Compound & Space group & System & Method & Remark & Surface formation energy [J/m2] \\
\hline
Ca15Hf2Ti13Tc2O48 & P1 & (01-1) surface & r2SCAN & - & 1.35 \\
monoclinic TbCuSeS(110) slab & P2₁/c & - & r2SCAN & - & 0.61 \\
orthorhombic V₃Be₂Si(010) slab & Cmcm & - & r2SCAN & - & 2.74 \\
tetragonal Mo₄Zn₃Al₈Si(111) slab & P4/mmm & - & r2SCAN & - & 1.77 \\
BaPbAlTaO6 & F-43m & (210) surface & r2SCAN & - & 1.18 \\
tetragonal Pt₂GaO₆(100) slab & P4₂/mnm & - & PBEsol & - & 1.79 \\
cubic Cu₃MnS₄(111) slab & P4̄3m & - & r2SCAN & may be polar & 0.45 \\
Ag8PbMg16HgGa6S32 & P-42m & (101) surface & r2SCAN & may be polar & 0.59 \\